Simulation summary

Within r2SCAN+U, NiCl2 (nickel dichloride) (P63mc) (remark: the magnetic order is undecided) is found to have a magnetic moment of 0.00 Bohr magnetons per atom.
Within r2SCAN meta-GGA, Hf2Co11 (P-1) is found to have a volume per atom of 12.6 Å^3/atom.
ZnHgSiTe4 (I-4) was studied in HSE06 hybrid DFT, where its calculated smallest direct gap equals 1.42 eV.
Within DFT (PBEsol), ScEuNa2O4 (R-3m) is found to have a f-electron excitation energy to the unoccupied bands in the Hubbard-I approximation of 6.9 eV.
Eu2TeCl2 (P-3m1) was studied in r2SCAN+rVV10, where its calculated density equals 5.51 g/cc, its E_compound − E_competing phases equals 28 meV atom⁻¹ and its E_coh per atom equals 4.45 eV/atom.
Sn4AgCs3 (Pmmn) was studied in r2SCAN meta-GGA, where its E_form equals -0.36 eV/atom.
Within r2SCAN meta-GGA, Co5LaP3 (Cmcm) is found to have a volume per atom of 13.1 Å^3/atom.
Within HSEsol, La2BrCl2 (R3m) is found to have a largest local moment of 0.07 μ_B and a volume magnetization μ0M of 0.03 T.